Simulation summary

Co2Al3 [P-3m1] / HSE06 / mean atomic volume: 13.2 Å³ per atom
Ga5N3As2 [R3m], (10-10)-plane biaxial strain: +2% / PBEsol / mean atomic volume: 15.8 Å³ per atom
Hf3ZrSn2 [P-4m2], -1.5% biaxial strain in the (001) plane / rev-vdW-DF2 / mean atomic volume: 22.4 Å³ per atom
D022 Ni3Al / MACE-MPA-0 (machine-learned potential) / mean atomic volume: 11.4 Å³ per atom
Ca3SeC3 [Cmmm], +0.5% strain applied along the [010] axis / HSE06 / mean atomic volume: 21.2 Å³ per atom
Ba2YZrO6 [C2/m], (001)-plane biaxial strain: -1.2% / HSE06 / mean atomic volume: 15.6 Å³ per atom
VTa3 [P4/mmm] / vdW-DF3-opt2 / mean atomic volume: 16.8 Å³ per atom
Ta4Mo3Pt [Pmmm] / PBEsol / mean atomic volume: 16.3 Å³ per atom
SrCuZn2In [Imm2] / MACE-MPA-0 (machine-learned potential) / mean atomic volume: 21.9 Å³ per atom
Cr2InGaO6 [Pm] / HSE06 (remark: doubtful: the cells may differ in a second way, such as a distortion that only some of them made, so their differences needn't come from the stated change) / mean atomic volume: 10.8 Å³ per atom
InGeSbSe4 [R3m] / r2SCAN+rVV10 / mean atomic volume: 25.3 Å³ per atom
Li2CuBiS4 [I-42m] / r2SCAN+SOC / mean atomic volume: 21.4 Å³ per atom